Computed values

compound	symmetry	case	functional	remark	result
H-covered Si(110) with one adatom bound to each topmost Si	-	etch step (*Si)(*SiH)Si(OH)2 + H2O(g) + NH3(g) → (*SiH)Si(OH)3 + *SiH + NH3(g) (H2O breaking the Si-Si back bond, with NH3 as the proton's relay; once the site has reacted with 1 H2O), periodic slab with a lateral area of 1.25 nm²	HSE06-D3(BJ)//r²SCAN+rVV10	not checked against measurements	co-adsorption energy of both molecules before reaction (negative if bound) -1.00 eV; reaction energy (from the separated reactants to the separated products) -1.37 eV; reaction energy (from the separated reactants to the separated products, at the best site found) -1.42 eV; reaction energy (from the separated reactants to the adsorbed products, before desorption) -1.47 eV; desorption energy of the gaseous product 0.10 eV
a-InZnO (In:Zn = 2:1)	-	In atom (bonded to 6 O; 3.72 Å from the defect) at interstitial H (charge -1; as H on metal; nearest metals Zn at 1.6 Å, Zn at 2.4 Å, In at 2.7 Å, In at 3.3 Å and In at 3.4 Å)	r²SCAN	not checked against measurements; a learned potential made the glass; usually not the lowest form at this charge; without the cell's charged background, about 0.2 eV higher per unit of positive charge; with the core hole its sign may differ	initial-state In 1s binding-energy shift (relative to its element's mean in the defect-free film) -0.39 eV; initial-state In 1s binding-energy shift (relative to the same atom without the defect) -0.11 eV
TaSi2	P6222	dissolved Sn, rich limits set by the pure elements or spontaneous vacancies, ignoring other compounds	PBEsol on r²SCAN geometries	not checked against measurements	equilibrium activation energy of diffusion as an interstitial, from its most stable site (Ta-rich) 6.92 eV; equilibrium activation energy of diffusion as an interstitial, from its most stable site (Si-rich) 6.04 eV
reaction Ti(CH3)2Cp2(g) + 16 SiH2I2(g) → TiSi2(s) + 2 SiI4(g) + 12 SiI2(g) + 12 CH4(g)	-	-	RPBE//rev-vdW-DF2	this method missed its lab check, putting depositions too far uphill	electronic reaction energy -0.27 eV; reaction free energy with each gas at 1 bar (200 °C) -4.95 eV; reaction free energy with each gas at 1 bar (300 °C) -6.21 eV; reaction free energy with each gas at 1 bar (400 °C) -7.45 eV
niobium trialuminide	I4/mmm	D0₂₂, (010)[100] shear, other stress components relaxed	r²SCAN	-	distance between the Al-Al neighbours that the load stretches most (at 0% shear strain) 2.710 Å; distance between the Al-Al neighbours that the load stretches most (at 1.4% shear strain) 2.729 Å; distance between the Al-Al neighbours that the load stretches most (at 3.5% shear strain) 2.760 Å; distance between the Al-Al neighbours that the load stretches most (at 7% shear strain) 2.815 Å; distance between the Al-Al neighbours that the load stretches most (at 10.5% shear strain) 2.874 Å; distance between the Al-Al neighbours that the load stretches most (at 14% shear strain) 2.938 Å
ordered Hf0.5Zr0.5O2	Pc	tantalum at the hafnium position next to carbon at the oxygen position (Ta_Hf–C_O), ordered alloy, ground-state structure in each charge state	DD-r²SCAN	not checked against measurements	lowest principal value of the elastic dipole (positive if it expands the crystal) (charge -3, Fermi level at the valence band top) 6.6 eV; middle principal value of the elastic dipole (positive if it expands the crystal) (charge -3, Fermi level at the valence band top) 13.9 eV; highest principal value of the elastic dipole (positive if it expands the crystal) (charge -3, Fermi level at the valence band top) 24.1 eV
4H-silicon carbide	-	gold at the silicon position (Au_Si), 4H polytype, charge -1, spin 1, on the hexagonal site of Si, about Cs symmetry, nucleus: Si with 4 C at 1.83 to 1.89 Å, 3.16 Å from the atom with the most spin, mean of 2 alike	DD-PBE0 on HSE06 geometries	the ground state is unsure	net spin on the atom (in its Voronoi cell) 0.004 electrons
monoclinic hafnia	P2_1/c	sulfur at the oxygen position next to sulfur at the oxygen position (S_O–S_O), ground-state structure at each charge state q	HSE06	not checked against measurements	change in formation energy at a hydrostatic volume change of -1.5% (charge 0) 142 meV; change in formation energy at a hydrostatic volume change of +1.5% (charge 0) -168 meV; change in formation energy at -2% biaxial strain in the (001) plane (charge 0) 1051 meV; change in formation energy at +2% biaxial strain in the (001) plane (charge 0) -977 meV; change in formation energy at -1% strain under uniaxial stress along [100] (charge 0) 28 meV; change in formation energy at +1% strain under uniaxial stress along [100] (charge 0) -47 meV
amorphous In2O3	-	In atom (bonded to 6 O; 2.78 Å from the defect) at an O vacancy (charge +2; the missing O was bonded to 4 In; nearest metals In at 2.2 Å, In at 2.6 Å, In at 2.7 Å, In at 2.8 Å and In at 3.6 Å)	r²SCAN	not checked against measurements; a learned potential made the glass; includes a lasting rearrangement of the glass; without the cell's charged background, about 0.2 eV higher per unit of positive charge; with the core hole its sign may differ	initial-state In 1s binding-energy shift (relative to its element's mean in the defect-free film) 0.26 eV; initial-state In 1s binding-energy shift (relative to the same atom without the defect) 0.08 eV
Ag grain-boundary diffusion in the (11-22)[1-100] symmetric tilt GB of HCP Ru	-	-	PBEsol	the same calculation in r2SCAN missed its lab check	energy of the substitutional Ag above the most stable state of Ag there 0.00 eV; energy of the pair of substitutional Ag and a vacancy on Ru sites above the most stable state of Ag there 2.07 eV
the reaction MoBr* → Mo* + Br* on Si-terminated tetragonal MoSi2(112) precovered with 12.1 O per nm²	-	1.24 nm² cell	harmonic transition-state theory on optB88-vdW//rev-vdW-DF2	the same calculation in rev-vdW-DF2 missed its lab check on clean surfaces' barriers; the surface itself rearranges; the layer rearranges into a higher form than its reference, and a lower one may exist; an adsorbed atom has sunk below the surface; the layer has a lower arrangement that the search missed; may include a further rebuilding of the surface	log10 of the backward rate constant in s⁻¹ (300 °C, per site at unit coverages) 4.9
a-InGaO (In:Ga = 1:2)	-	Ga atom (bonded to 4 O; to 5 O without the defect; 3.68 Å from the defect) at interstitial H (charge -1; as H on metal; nearest metals Ga at 1.6 Å, In at 2.5 Å, Ga at 2.7 Å, Ga at 2.8 Å and In at 3.5 Å)	r²SCAN	such values missed their lab check; a learned potential made the glass; usually not the lowest form at this charge; includes a lasting rearrangement of the glass	quadrupole coupling C_Q of ⁷¹Ga 13.6 MHz; field-gradient asymmetry η 0.80